Simulation summary

With PET-MAD, by heating in classical dynamics, we obtain for Ag17In9 (#8) (temperature: 600) a lowest temperature at which the thermally averaged structure changes symmetry on heating in MD with a foundation-model potential of 244 K.